DFT results

MACE-MPA-0 (machine-learned potential) predicts that Cd substituting for Mg in Mg2Cu3Ge (P63/mmc) (1 in 12) has a substitution energy of 0.51 eV. DFT (PBEsol) gives substitutional Pd on the Ni site (Pd_Ni) in Ni3ZrS3 (R-3) (1 out of 12) (remark: doubtful: the cells may be in different spin or electronic states, so their differences needn't come from the stated change) a substitution energy of 0.54 eV. SOGGA gives substitutional S on the Cl site (S_Cl) in NbRb2Cl6 (Fm-3m) (1 out of 24) (remark: doubtful: it includes the strain energy of another functional's geometry) a substitution energy of 0.70 eV. r2SCAN meta-GGA gives substitutional Ga on the Zn site (Ga_Zn) (site 2 of 3) in Zn3Cd2Mg3Se8 (Pm) (1 out of 6) a substitution energy of 1.32 eV.